Computed values

Task: estimate the transition-state theory on r2SCAN+rVV10 result for the reaction Hf(OtBu)4 → C16H35HfO4* + H* (by C-H scission; Hf(OtBu)4 = tetrakis(tert-butoxo)hafnium) at a full inhibitor layer of trimethoxy(propyl)silane (bound by Si(nPr)(OMe)3 → SiC6H15O3* + ½ H2; 1.9 per nm²) on clean Ru(0001) surface (1.57 nm² cell, gas at 10 Pa) (remark: not checked against measurements; an unconfirmed saddle; assumes that the H is carried off; the inhibitors move aside, over an unknown barrier; with estimated vibrations).
Answer: log10(r_net / s⁻¹) per site at 150 °C, competing reactions neglected -8.7, log10(r_net / s⁻¹) per site at 250 °C, competing reactions neglected -8.2 and log10(r_net / s⁻¹) per site at 350 °C, competing reactions neglected -7.7